First-principles data

| Formula | Method | Remark | Result |
|---|---|---|---|
| cubic BaSnO<sub>3</sub> (110)/cubic CuI (110) heterostructure | r²SCAN+rVV10 with HSE06 band edges | - | valence band offset E<sub>v</sub>(BaSnO<sub>3</sub>) − E<sub>v</sub>(CuI) -2.27 eV; conduction band offset E<sub>c</sub>(BaSnO<sub>3</sub>) − E<sub>c</sub>(CuI) -2.24 eV |
| cubic NaF (100)/hexagonal AlN (10-10) heterostructure | r²SCAN+rVV10 with HSE06 band edges | - | valence band offset E<sub>v</sub>(NaF) − E<sub>v</sub>(AlN) -4.68 eV; conduction band offset E<sub>c</sub>(NaF) − E<sub>c</sub>(AlN) -1.49 eV |
| fluorite CaF<sub>2</sub> (110)/orthorhombic NdGaO<sub>3</sub> (100) heterostructure | r²SCAN+rVV10 with HSE06 band edges | 4f levels left out | valence band offset E<sub>v</sub>(CaF<sub>2</sub>) − E<sub>v</sub>(NdGaO<sub>3</sub>) -2.29 eV; conduction band offset E<sub>c</sub>(CaF<sub>2</sub>) − E<sub>c</sub>(NdGaO<sub>3</sub>) 1.53 eV |
| trigonal SnS<sub>2</sub> (0001)/monoclinic PbTi<sub>3</sub>O<sub>7</sub> (001) heterostructure | r²SCAN+rVV10 with HSE06 band edges | - | valence band offset E<sub>v</sub>(SnS<sub>2</sub>) − E<sub>v</sub>(PbTi<sub>3</sub>O<sub>7</sub>) -0.888 eV; conduction band offset E<sub>c</sub>(SnS<sub>2</sub>) − E<sub>c</sub>(PbTi<sub>3</sub>O<sub>7</sub>) -1.89 eV |